Simulation summary

crystal; symmetry; case; functional; remark; result
Ta₃SnS₈; -; 2D form; r2SCAN meta-GGA; -; electron work function 5.23 eV
rhombohedral BaTiO₃; R3m; under biaxial strain of +2% in the (0001) plane; PET-OMat-S (machine-learned potential); -; "strain energy 8.543 meV/atom; avg. in-plane stress (+ = tension) 4.784 GPa"
Na₂H₆SnO₆; -; 2D form; DFT (PBEsol); -; electron affinity χ 2.00 eV
tetragonal TiMoCoAu; P4mm; under biaxial strain of +1.6% in the (001) plane; PET-OMAD-S (machine-learned potential); -; volume per atom 14.6 Å³/atom
monoclinic CoPtPdNi; Pm; under biaxial strain of +1% in the (001) plane; DFT (PBE); -; total magnetic moment per atom 0.84 μB per atom
MoS₂; -; 2D form; PET-MAD-S 1.6 (machine-learned potential); -; softest optical mode frequency at q = 0 (negative if unstable) 255.6 cm-1
tetragonal NiGa₂Se₄; I-42m; under biaxial strain of +1% in the (001) plane; DFT (PBE); -; "lattice parameter along the a axis 5.509 angstrom; unit-cell edge length c 11.35 angstrom; ρ 4.957 g/cm³; nearest-neighbor distance averaged over all atoms 2.402 angstrom; minimum distance from Se to its nearest neighbors 2.375 angstrom; longest Se–neighbour distance in the first coordination sphere 2.472 angstrom"
orthorhombic YIn₂N₃; Immm; under biaxial strain of +1.6% in the (001) plane; WC; -; calculated band gap E_g 0.19 eV
tetragonal Sr₂TiSnO₆; I4/m; under biaxial strain of +1% in the (001) plane; DFT (PBEsol); -; perpendicular strain ε_⊥ along the (001) normal -0.680 %
monoclinic CoNiO₂; P2/m; -; DFT (PBE); doubtful; DOS near E_F (about ±0.4 eV) 0.831 states/eV per atom
MgAl2CGe; P3m1; -; PET-OMat-S (machine-learned potential); -; "elastic constant C11 109.2 GPa; elastic constant C12 88.85 GPa; elastic constant C13 55.13 GPa; elastic constant C33 109.2 GPa; elastic constant C44 41.76 GPa"
Fe2Au3; I4/mmm; -; MACE-MPA-0 (machine-learned potential); -; softest optical mode frequency at q = 0 (negative if unstable) 49.29 cm-1
rhombohedral InGa₂AlSb₄; R3m; under biaxial strain of +2% in the (11-20) plane; DFT (PBE); -; "lattice parameter along the a axis 4.530 angstrom; unit-cell edge length c 44.71 angstrom; ρ 4.893 g/cm³; nearest-neighbor distance averaged over all atoms 2.743 angstrom; minimum distance from Al to its nearest neighbors 2.735 angstrom; longest Al–neighbour distance in the first coordination sphere 2.764 angstrom"
rhombohedral Lu₄IrCuZn₂; R-3m; -; r2SCAN meta-GGA; -; calculated band gap E_g 0.00 eV
rhombohedral AgAl; R-3m; ε_[1-100] = -2%, uniaxial; EAM (force field); -; "strain energy 2.244 meV/atom; σ_uniaxial (tensile > 0) -2.202 GPa"
cubic Cr₂CoPb; Fm-3m; -; optB86b-vdW; -; total magnetic moment per atom 1.78 μB per atom
hexagonal NbC; P6₃/mmc; lattice fixed to that of NbN; DFT (PBE); -; DOS near E_F (about ±0.2 eV) 0.549 states/eV per atom
monoclinic Ti₅Nb₂NiSi₈; Pm; (001) plane strained biaxially by +2%, remaining dimensions unchanged; DFT (PBEsol); -; "nearest-neighbor distance averaged over all atoms 2.459 angstrom; minimum distance from Nb to its nearest neighbors 2.547 angstrom; longest Nb–neighbour distance in the first coordination sphere 2.784 angstrom"
NbTaO4; Cm; -; r2SCAN meta-GGA; doubtful: it includes the strain energy of another functional's geometry; formation energy from the elements -2.48 eV per atom
tetragonal KCuVN₂; P-4m2; under biaxial strain of -1% in the (001) plane; DFT-LDA; doubtful; "spin polarisation near the Fermi level -4.92 %; maximum site-projected spin moment 0.137 μB"
IrPt2Ni5Si8; Pm; -1.2% biaxial strain in the (001) plane; r2SCAN+rVV10; -; "DOS near E_F (about ±0.4 eV) 0.243 states/eV per atom; strain energy 4.566 meV/atom; avg. in-plane stress (+ = tension) -4.814 GPa"
rhombohedral InBN₂; R3; -; DFT (PBE); doubtful: it includes the strain energy of another functional's geometry; formation energy from the elements -0.19 eV per atom
tetragonal W₂AuAl₅; P4/mmm; pressure: 10 GPa; DFT-LDA; -; volume per atom 14.2 Å³/atom
hexagonal ordered Ge₁.₅Si₁.₅N₄; P-6; under biaxial strain of +2% in the (0001) plane; HSE06@PBE; -; calculated direct gap E_g,dir 3.955 eV
rhombohedral Li₂NbBiO₆; R3; R3 chemical order, 23% hetero-pairs; MACE-MPA-0+D3(BJ) (machine-learned potential); -; energy relative to the R3 ordering with 46% unlike pairs 70.43 meV/atom
tetragonal MoNi; P4/mmm; under biaxial strain of +1.6% in the (001) plane; MACE-MPA-0 (machine-learned potential); -; softest optical mode frequency at q = 0 (negative if unstable) 98.06 cm-1
PdCo3; R-3m; -; r2SCAN meta-GGA; -; "DOS near E_F (about ±0.2 eV) 0.906 states/eV per atom; avg. Fermi velocity v_F 3.362 10⁵ m/s; spin polarisation near the Fermi level -70.11 %; maximum site-projected spin moment 2.018 μB"
La2YAl3O9; P4/mmm; +0.75% biaxial strain in the (001) plane; MACE-MPA-0 (machine-learned potential); -; "strain energy 1.377 meV/atom; avg. in-plane stress (+ = tension) 2.683 GPa"
orthorhombic PHF₂; P2₁2₁2₁; -; PET-MAD-S 1.6+D3(BJ) (machine-learned potential); -; volume per atom 13.1 Å³/atom
Pd3Co3GeSi2; P-6; -; WC; -; "DOS near E_F (about ±0.2 eV) 0.904 states/eV per atom; spin polarisation near the Fermi level -46.77 %; maximum site-projected spin moment 0.561 μB"
K2CoAlF7; Imma; -; PBE+U; -; "lattice parameter along the a axis 7.521 angstrom; b lattice parameter 10.51 angstrom; unit-cell edge length c 7.919 angstrom"
tetragonal Ca₂TiMoO₆; P4/mmm; -; DFT (PBEsol); -; "ρ 4.557 g/cm³; nearest-neighbor distance averaged over all atoms 2.070 angstrom; lattice parameter along the a axis 3.860 angstrom; unit-cell edge length c 7.824 angstrom; avg. NN distance at the Mo site (6 neighbors) 1.950 angstrom"